First-principles data

formula; system; method; remark; result
gas-phase reaction Hf(CH3O)3Cp + Si(OH)(NH2)3 → Hf(OSi(NH2)3)(CH3O)3 + CpH; "second reactant: a molecular model of a silanol on nitride; surface modeled: silicon nitride"; transition-state theory with Eckart tunneling on r2SCAN-D4//ωB97X-D3(BJ); "not checked against measurements; another of the model's groups binds in the highest saddle, which may lie too low"; "log10 of the high-pressure-limit rate constant (cm³ molecule⁻¹ s⁻¹) at 100 °C -16.9; log10 of the high-pressure-limit rate constant (cm³ molecule⁻¹ s⁻¹) at 200 °C -16.9; log10 of the high-pressure-limit rate constant (cm³ molecule⁻¹ s⁻¹) at 300 °C -17.0; log10 of the high-pressure-limit rate constant (cm³ molecule⁻¹ s⁻¹) at 400 °C -16.9"
a-HfO2 with an OH site density of 6.7 sites/nm²; reaction O-H* + Mo(C6H6)2 → O-Mo(C6H6)(C6H6·H)*, 1.19 nm² cell, gas at 10 Pa; transition-state theory on r2SCAN+rVV10; "this method missed its lab check on sticking probabilities; a lower path may exist; a structure isn't fully relaxed; one patch of a glass that a learned potential made; the product can fall back, so it assumes a further step that takes 1 s; with estimated vibrations"; "common logarithm of the net per-site reaction rate in s⁻¹ at 150 °C, competition from other reactions ignored -11.8; common logarithm of the net per-site reaction rate in s⁻¹ at 250 °C, competition from other reactions ignored -11.7; common logarithm of the net per-site reaction rate in s⁻¹ at 350 °C, competition from other reactions ignored -11.8; common logarithm of the net per-site reaction rate in s⁻¹ at 450 °C, competition from other reactions ignored -12.0"
Mo(110) with half a monolayer of O adsorbed at three-fold hollows in a (2×1) pattern; Al atom (bonded to 3 Cl, and to O of the surface) of intact adsorbed AlCl3, coverage 0.89 per nm²; r2SCAN+rVV10; at best metastable, as a reacted form is lower; "shortest Al–Cl bond length 2.07 Å; max. Al-Cl bond distance 2.20 Å; bond length between adsorbate Al and surface O 1.78 Å; z − z(top heavy atom of the adsorbate-free surface) 1.7 Å"
clean Si0.75Ge0.25(001)-2×1; reaction SiH3CH3(g) → SiH2CH3* + H* (dissociative adsorption) at the two atoms of one dimer (bare Si and bare Si), 2.41 nm² cell; HSE06-D3(BJ)//r2SCAN+rVV10; "r2SCAN+rVV10 missed its lab check on barriers; one random arrangement of the alloy"; "activation energy from the adsorbed state 0.46 eV; relative energy of the transition state (zero = separated reactants) -0.35 eV; reverse barrier 2.02 eV; energetic span δE, max(Ej − Ei) with state j after state i 0.46 eV"
gaseous SbCl2(NCO)⁻; doublet, anion of: dichloro(isocyanato)antimony; ωB97X-D3(BJ); -; "Sb Hirshfeld charge 0.29 e; lowest net atomic charge on Cl from Hirshfeld population analysis -0.45 e; most positive chlorine Hirshfeld atomic charge -0.44 e; Hirshfeld charge on the isocyanato ligand -0.40 e; spin population (Hirshfeld) of the antimony atom 0.81; minimum stockholder (Hirshfeld) spin population at an individual Cl atom 0.05"
Cl substituting for Al at the Σ5 (210)[001] symmetric tilt grain boundary in CsCl-type NiAl; substituting for Al 2.1 Å from the boundary plane, one solute atom per 0.73 nm²; DFT (r2SCAN); not checked against measurements; impurity segregation energy with respect to a substitutional lattice site in bulk NiAl (negative if bound) -0.79 eV
dissociative electron capture by gaseous C2F3Cl to give CF2CCl⁻ and atomic fluorine; parent molecule: chlorotrifluoroethylene; PBE0-D3(BJ)//ωB97X-D3(BJ); not checked against measurements; reaction threshold energy from thermochemistry at 0 K 2.72 eV
reaction Al(C2H5)(Cp)* → Al(Cp)* + C2H5* on Al/Co-terminated CoAl(110); -; optB88-vdW//rev-vdW-DF2; the same calculation in rev-vdW-DF2 missed its lab check; reaction barrier measured from the adsorbed reactant 1.11 eV